First-principles data

formula	symmetry	theory	mean E_vac for a set of vacancies [eV]
LaZnGe	P63/mmc	r²SCAN	1.86
ScAuIn	P-62m	r²SCAN	1.07
TiZn2Ga	P4/mmm	r²SCAN	1.71
SrCaZn	Pnma	r²SCAN	1.11